Simulation summary

crystal	symmetry	system	functional	IP [eV]
In3(PO4)2	I-43d	(100) surface, ending in half a plane of O over P, 2 O, 3 In, 2 O, P, 4 O and P, from the bulk band edges	DFT-r2SCAN	7.25
loellingite iron diarsenide	-	(010) facet, outermost layer As, subsurface Fe, from the bulk band edges	DFT-HSE06	5.84
ordered Cs0.4Li0.6I	#12	(010) facet, outermost layer Cs2Li3I5, subsurface Cs2Li3I5, from the bulk band edges	r2SCAN+rVV10	5.80
ordered Mg0.5Cd0.5S	#115	(100) facet, outermost layer CdS, subsurface MgS, from the bulk band edges	DFT-HSE06	7.08